DFT results

Compound	Space group	Theory	Result
HfPdGa2	Cmcm	r2SCAN	volume-normalised absorption cross-section of a small spherical particle in water over 400–700 nm 13 μm²/μm³; volume-normalised absorption cross-section of a small spherical particle in water over 700–1350 nm 4.5 μm²/μm³
BaV(BF4)F6	Pnma	r2SCAN	electron effective mass along [010] 27 m0; conduction-band effective mass along a 44 m0